Computed values

Calculations on an O vacancy holding one H (charge 0; as H on metal; the missing O was bonded to 1 In and 3 Zn; nearest metals Zn at 1.9 Å, Zn at 2.2 Å, Zn at 2.2 Å, In at 2.7 Å and Zn at 3.1 Å) in a-InZnO (In:Zn = 1:5) with HSE06 (remark: not checked against measurements; a learned potential made the glass; it may ionize in a larger cell) yield an energy of charge state q minus the mean energy of states q−1 and q+1 (q is never stable when positive) of 0.29 eV.
With HSE06, we obtain for interstitial H (charge 0; as H on metal; nearest metals Zn at 1.8 Å, Zn at 2.7 Å, Ga at 3.0 Å, Ga at 3.3 Å and Ga at 3.3 Å) in amorphous InGaZnO4 (a-InGaZnO4) (remark: not checked against measurements; a learned potential made the glass) an E(q) − ½[E(q−1) + E(q+1)], positive when this form is never stable, hydride only at -1 of 1.95 eV.